DFT results

Crystal	Space group	Functional	Result
CuO3Pd3	Pm-3m	r²SCAN	volume per atom 11.6 A^3/atom
MnBr2	Pnnm	r2SCAN+U+rVV10	minimum energy spacing between the highest and second-highest valence bands near the band edge 0.23 eV; hole effective mass in the lightest direction 0.48 mₑ; highest hole effective mass in any crystal direction 5.38 mₑ; VB1–VB2 splitting at the VBM 0.40 eV